Computed values

crystal; case; method; remark; E_ads for reactive adsorption from the gas phase (negative if exothermic) [eV]
Ta(NMe2)5 adsorbed on α-cristobalite SiO2(101) with 4.9 single silanols per nm²; coverage 0.61 per nm², reacted: TaC10H31N5 (with H from the surface, on O); ωB97M-V//r2SCAN+rVV10; "the same calculation in r2SCAN+rVV10 missed its lab check; other products may be lower"; -2.08
Ta(NtBu)(NEt2)3 adsorbed on bare Si(100), with buckled dimers (p(2×2)); coverage 0.42 per nm², reacted: split into TaC12H29N3 (on Si) and C4H10N (on Si), 1 Ta-N bond opened; RPBE-D3//r2SCAN+rVV10; "the same calculation in r2SCAN+rVV10 missed its lab check; other products may be lower"; -3.11